Simulation summary

crystal & symmetry & case & functional & remark & result \\
\hline
Sc2InAl2N5 & R-3m & at 12 GPa & r2SCAN meta-GGA & - & lowest optical phonon frequency at Γ (imaginary shown as negative) 112.6 1/cm; lattice thermal conductivity at room temperature, averaged over x, y and z 19.55 W/(m K); κ$_{lat}$ ⊥ c at room temperature 22.51 W/(m K); lattice thermal conductivity in the c direction at room temperature 13.63 W/(m K); average lattice thermal conductivity of the isotopically pure crystal at room temperature 19.57 W/(m K) \\
monoclinic NaGaAs & C2/m & at a pressure of 6 GPa & PET-MAD-S 1.6 (machine-learned potential) & - & lowest optical phonon frequency at Γ (imaginary shown as negative) 89.40 1/cm \\
cubic TiNbV$_4$ & F$\bar{4}$3m & keeping the TiNbCr$_4$ lattice & r2SCAN meta-GGA & - & lowest optical phonon frequency at Γ (imaginary shown as negative) 176.1 1/cm \\
D019 MoIr$_3$ & - & - & DFT (PBEsol) & - & lowest optical phonon frequency at Γ (imaginary shown as negative) 105.1 1/cm \\
rhombohedral Ir$_4$P$_4$Te$_3$S & R3 & biaxially strained by +3% in the (0001) plane, cell otherwise fixed & DFT (PBEsol) & - & lowest optical phonon frequency at Γ (imaginary shown as negative) 92.46 1/cm \\
orthorhombic Ga$_3$AlP$_2$N$_2$ & Amm2 & - & r2SCAN meta-GGA & - & lowest optical phonon frequency at Γ (imaginary shown as negative) 103.2 1/cm \\
rhombohedral TaO & R$\bar{3}$m & at a pressure of 4 GPa & DFT-LDA & - & lowest optical phonon frequency at Γ (imaginary shown as negative) 210.4 1/cm \\
cubic Mg$_2$ScCu & F$\bar{4}$3m & - & MACE-MPA-0 (machine-learned potential) & - & lowest optical phonon frequency at Γ (imaginary shown as negative) 99.09 1/cm \\
monoclinic In$_2$GaAlP$_3$Sb & Cm & -1% equibiaxial strain in (001) & DFT (PBEsol) & - & lowest optical phonon frequency at Γ (imaginary shown as negative) 53.53 1/cm \\
tetragonal Ga$_7$PSb$_6$ & I$\bar{4}$m2 & - & DFT (PBEsol) & - & lowest optical phonon frequency at Γ (imaginary shown as negative) 36.60 1/cm; lattice thermal conductivity at room temperature, averaged over x, y and z 14.57 W/(m K); κ$_{lat}$ ⊥ c at room temperature 16.64 W/(m K); average lattice thermal conductivity of the isotopically pure crystal at room temperature 14.83 W/(m K) \\
In3GaTeS3 & Pm & +1% biaxial strain in the (001) plane & r2SCAN meta-GGA & - & lowest optical phonon frequency at Γ (imaginary shown as negative) 42.35 1/cm; one-third of the trace of the high-frequency dielectric tensor 9.009; polarization-averaged long-wavelength refractive index 3.002 \\
orthorhombic Fr$_2$Mn$_2$BrCl$_5$ & Amm2 & +2.4% axial strain along [100] at fixed cross-section & DFT (PBEsol) & not the ground state & lowest optical phonon frequency at Γ (imaginary shown as negative) 18.10 1/cm \\
monoclinic Nb$_8$Ni$_3$Ru & C2/m & -3% equibiaxial strain in (001) & r2SCAN meta-GGA & - & lowest optical phonon frequency at Γ (imaginary shown as negative) 81.59 1/cm \\
monoclinic Sc$_2$AlN$_3$ & P2/m & - & r2SCAN meta-GGA & - & lowest optical phonon frequency at Γ (imaginary shown as negative) 68.00 1/cm \\
rhombohedral Cd$_2$HgZnSe$_4$ & R3m & - & DFT (PBEsol) & - & lowest optical phonon frequency at Γ (imaginary shown as negative) 22.03 1/cm; κ$_{lat}$ ⊥ c at room temperature 2.094 W/(m K) \\
tetra-auricupride (AuCu) & - & uniaxial strain ε = -2.4% along [001] & HSE06 hybrid DFT & - & lowest optical phonon frequency at Γ (imaginary shown as negative) 137.6 1/cm \\
hexagonal TaP & P$\bar{6}$2m & - & r2SCAN meta-GGA & - & lowest optical phonon frequency at Γ (imaginary shown as negative) 42.58 1/cm \\
tetragonal CdSnN$_2$ & I$\bar{4}$2d & keeping the CdGeN$_2$ lattice & r2SCAN meta-GGA & - & lowest optical phonon frequency at Γ (imaginary shown as negative) 81.33 1/cm \\
triclinic CuSnF$_6$ & P$\bar{1}$ & -4.5% axial strain along [010] at fixed cross-section & DFT (PBEsol) & - & lowest optical phonon frequency at Γ (imaginary shown as negative) 108.4 1/cm \\
trigonal CsKNaSb & P$\bar{3}$m1 & uniaxial strain ε = -1.5% along [11$\bar{2}$0] & PET-OMat-S (machine-learned potential) & - & lowest optical phonon frequency at Γ (imaginary shown as negative) 30.79 1/cm \\
tetragonal Hf$_2$ZrIn & P4/mmm & - & DFT (PBEsol) & - & lowest optical phonon frequency at Γ (imaginary shown as negative) 80.08 1/cm \\
tetragonal Sr$_4$PbO$_5$ & I4 & - & SevenNet-l3i5 (machine-learned potential) & - & lowest optical phonon frequency at Γ (imaginary shown as negative) 33.98 1/cm \\
trigonal Rh$_3$PtGa$_2$ & P$\bar{3}$m1 & keeping the Rh$_3$NiGa$_2$ lattice & PET-OMat-S (machine-learned potential) & - & lowest optical phonon frequency at Γ (imaginary shown as negative) 86.98 1/cm \\
CdZnO2 & I41/amd & - & DFT (PBEsol) & - & lowest optical phonon frequency at Γ (imaginary shown as negative) -85.44 1/cm \\